First-principles data

We ran DFT-r2SCAN on Y$_3$ScGe$_4$ (space group Cm, No. 8) and found that its average nearest-neighbor distance around Sc (CN = 7) is 2.987 angstrom and its average nearest-neighbor distance around Y (CN = 7) is 3.005 angstrom.